DFT results

Sr<sub>3</sub>Au<sub>4</sub>Sb<sub>2</sub> (C2/m, #12) by r2SCAN+rVV10 -> nearest neighbours (Au–Sb) 2.71 Å, nearest neighbours (Au–Au) 2.72 Å, nearest neighbours (Sr–Au) 3.38 Å
Zr<sub>3</sub>Ge<sub>2</sub> (P4/mbm, #127) by r²SCAN -> nearest neighbours (Ge–Ge) 2.63 Å, nearest neighbours (Zr–Ge) 2.77 Å